{"compound": "rhombohedral Ge2Bi2S2Te3", "space_group": "R3m, #160", "system": "neutral Te vacancy defect (next to 6 Bi), 36-atom cell, from the pure elements", "method": "hybrid DFT (HSE06)", "remark": "doubtful: it includes the strain energy of another functional's geometry", "E_form [eV]": 1.74}